DFT results

| Compound | Space group | Case | Theory | Remark | Result |
|---|---|---|---|---|---|
| w-aluminium nitride | - | Mg substitutional on Al paired with a Sc substitutional on Al, charge 0, spin 1/2, about Cs symmetry, nucleus: N with 3 Al at 1.90 to 1.91 Å and 1 Mg at 2.21 Å, with the most spin | HSE06 hybrid DFT | - | PAW-sphere p spin population of the atom 0.427 electrons |
| disilicon dinitride oxide (Si₂N₂O) | Cmc2₁, no. 36 | Al substitutional on Si paired with a F substitutional on O, charge -1, spin 1/2, about C1 symmetry, nucleus: N with 2 Si at 1.69 to 1.70 Å and 1 Al at 1.87 Å, 3.72 Å from the atom with the most spin | HSE06 hybrid DFT | this charge is never the stable one | PAW-sphere p spin population of the atom 0.018 electrons |
| indium gallium zinc oxide (InGaZnO₄) | P2/m, no. 10 | Li substitutional on Zn paired with interstitial F, Ga and Zn ordered in rows, charge +1, spin 3/2, about C1 symmetry, nucleus: O with 2 Ga at 1.85 to 2.10 Å, 3.9 Å from the atom with the most spin | HSE06 hybrid DFT | - | PAW-sphere p spin population of the atom 0.519 electrons |
| m-hafnium(IV) oxide | - | S substitutional on O paired with a Ti substitutional on Hf, charge -1, spin 1/2, on the O site with 3 Hf at a mean 2.08 Å, about C1 symmetry, nucleus: O with 3 Hf at 2.04 to 2.12 Å, 2.97 Å from the atom with the most spin | HSE06 hybrid DFT | - | PAW-sphere p spin population of the atom 0.005 electrons |
| beta-gallium sesquioxide | C2/m, no. 12 | Cl substitutional on O paired with a Fe substitutional on Ga, charge +1, spin 5/2, on the O site with 3 Ga at a mean 1.91 Å and the Ga site with 6 O at a mean 2.00 Å, about C1 symmetry, nucleus: O with 3 Ga at 1.87 to 2.13 Å and 1 Fe at 1.94 Å, 1.94 Å from the atom with the most spin | HSE06 hybrid DFT | - | PAW-sphere p spin population of the atom 0.107 electrons |
| theta-aluminum(III) oxide | - | F substitutional on O paired with a F substitutional on O, charge +1, spin 1/2, on the O site with 3 Al at a mean 1.83 Å and the O site with 3 Al at a mean 1.79 Å, about C1 symmetry, nucleus: O with 4 Al at 1.76 to 1.98 Å, 1.76 Å from the atom with the most spin | HSE06 hybrid DFT | this charge is never the stable one | PAW-sphere p spin population of the atom 0.028 electrons |
| monoclinic zirconium(IV) oxide | P2₁/c, no. 14 | Pt substitutional on Zr, charge +2, spin 1, about C1 symmetry, nucleus: O with 1 Pt at 1.96 Å and 2 Zr at 2.36 to 2.42 Å, with the most spin | HSE06 hybrid DFT | a lower, rearranged state exists | PAW-sphere p spin population of the atom 0.629 electrons |
| rutile (titanium(IV) oxide) | - | Al substitutional on Ti paired with a F substitutional on O, charge +1, spin 1/2, about C1 symmetry, nucleus: Ti with 6 O at 1.86 to 2.16 Å, 2.16 Å from the atom with the most spin | HSE06 hybrid DFT | - | PAW-sphere p spin population of the atom -0.003 electrons; d-projected spin magnetization within the atom's PAW sphere -0.017 electrons |